α-cristobalite SiO$_2$(101) with a single-silanol density of 4.9 nm⁻², band of the torsion of OH bonded to Si (one mode per cell) at the reacting site before the step Hf-O-H* + TiCl4 → Hf-O-TiCl3* + HCl (earlier: HfCl4 binds at O-H and loses Cl as HCl, then H2O replaces the grafted group's Cl with OH, releasing HCl (three times)), A$_{cell}$ = 1.6 nm²
functional: PBEsol
remark: not checked against measurements
infrared intensity (per cell, field normal to the surface): 9.7 km/mol